At the DFT-r2SCAN level, Nb on Zr's site next to interstitial H in monoclinic ZrO2 (P21/c) (charge 0, C1 symmetry, atom: the defect's H, with 1 Nb, 2 O and 1 Zr as neighbours) shows an on-site force constant (stiffest axis, with all other atoms held) of 13.2 eV/Å², an on-site force constant (middle axis, with all other atoms held) of 5.26 eV/Å², an on-site force constant (softest axis, with all other atoms held) of 3.33 eV/Å² and a harmonic zero-point energy with H less that with D of 72 meV.